First-principles data

With HSE06, we obtain for the N(O)-F(O) complex in c-In2O3 (charge +1, spin 1/2, about C1 symmetry, nucleus: In with 5 O at 2.09 to 2.21 Å and 1 N at 2.54 Å, 2.54 Å from the atom with the most spin) (remark: the isotropic part lacks core polarization) a principal ¹¹⁵In hyperfine coupling constant of smallest magnitude of -166 MHz, an indium-115 hyperfine tensor eigenvalue with the second-largest absolute value of -203 MHz and a largest-magnitude principal value of the ¹¹⁵In hyperfine tensor of -205 MHz.